We ran rev-vdW-DF2 on a bilayer of H-WSTe (S-W-Te from the bottom) on MoSe2 in AbA BcB stacking (sites lettered from the bottom, anions in capitals, strained to a common lattice) (remark: not checked against measurements; sensitive to the choice of valence shells) and found that its interlayer separation measured between the facing planes of atoms is 3.022 angstrom.
When interstitial S in TiSi2 (space group Fddd) (most stable site, S takes a site of Si and pushes that atom out, S next to 5 Ti and 4 Si, host Si displaced off the lattice sites, S taken from H2S with release of H2) is calculated with PBEsol on rescaled r2SCAN geometries (remark: not checked against measurements), the E_sol (no ZPE) is 2.46 eV and the ZPE-corrected solution energy (ZPE from r2SCAN) is 2.37 eV.
We ran harmonic transition-state theory on r2SCAN+rVV10//rev-vdW-DF2 on the reaction Al(N(CH3)2)Br* → Al(N(CH3)2)* + Br* on Al/Sc-terminated Al3Sc(111) (remark: the same calculation in rev-vdW-DF2 missed its lab check on barriers) and found that its lg(k_fwd/s⁻¹) at 200 °C is 9.5, its lg(k_fwd/s⁻¹) at 300 °C is 10.3, its lg(k_fwd/s⁻¹) at 400 °C is 10.8 and its 300 °C reverse rate constant per site at unit coverages, log10(k/s⁻¹) is 10.1.
When Mo-for-Ti substitution in amorphous TiB2 (mean over sites) is calculated with PBEsol on r2SCAN geometries (remark: not checked against measurements; a learned potential made the glass), the E_sub with μ_Mo and μ_Ti set to the bulk elements is 0.96 eV.